IrWO5 [Amm2]
functional: DFT-PBEsol
D(E) averaged from about 0.4 eV below to about 0.4 eV above E_F: 0.269 states/eV per atom

PbBr2 [P63mc], neutral Br-on-Pb antisite, 24-atom cell
functional: rev-vdW-DF2
mean outward relaxation of the nearest neighbours around the defect: 0.045 Å
largest atomic shift in the host crystal: 0.077 Å

In2ScGaO6 [R3], neutral Sc vacancy, 40-atom cell
functional: DFT-HSE06
calculated largest E_g near the Fermi energy: 2.289 eV
calculated E_LUMO − E_HOMO: 0.919 eV
total spin moment per cell: 3 μ_B
maximum local spin moment: 0.614 μ_B

In2AlP2As(11-20) [P3m1], film 4.2 angstroms in thickness
functional: HSE06@PBE
calculated energy band gap: 2.61 eV

In2AlAs3(100) [I-4m2], film 4.2 angstroms in thickness
functional: DFT (LDA)
ionization potential: 5.39 eV

Ba2TiSnO6 [Fm-3m]
functional: DFT-r2SCAN
Debye temperature from elastic constants: 563.1 K

AlGa3P2As2 [Pm]
functional: PET-OMAD-S (machine-learned potential)
Hill shear modulus: 40.52 GPa
E_Hill: 102.3 GPa
mixing enthalpy with respect to Pmn21 Al2PAs and Pmn21 Ga2PAs: -0.690 meV atom⁻¹
isotropic Poisson ratio (VRH): 0.262
Vickers hardness H_V from an empirical formula: 6.119 GPa
polycrystalline longitudinal sound velocity: 5.384 km s⁻¹

HfSiC2 [R3m]
functional: GLLB-SC
calculated minimum direct band gap: 2.459 eV

SnSiGe2O8 [P-1]
functional: HSE06@PBE
calculated energy band gap: 3.67 eV

CdTaVO6 [Cm]
functional: DFT-PBEsol
mean separation ⟨d⟩ between vanadium and its 4 closest neighbors: 1.800 Å
mean separation ⟨d⟩ between tantalum and its 4 closest neighbors: 1.896 Å

Mg3ZnGe2O8 [P-3m1]
functional: HSE06@PBE
calculated energy band gap: 4.75 eV

ZrTiSi2(010) [P2_1/m], film 5.5 angstroms in thickness
functional: DFT-PBE
remark: doubtful: it includes the strain energy of another functional's geometry
surface energy σ: 1.80 J m-2